DFT results

- Mo₄S₃Se₂Te₃ [P3m1]: PBE+D3(BJ) compression modulus 57 GPa
- GeBiSbTe₄ [R3m]: LDA compression modulus 42 GPa
- SnGe₅C₆ [P31m]: LDA compression modulus 188 GPa
- aluminum antimonide (AlSb) [F4̄3m]: RPBE+D3 compression modulus 53 GPa [measured: bulk modulus 58 GPa (zincblende)]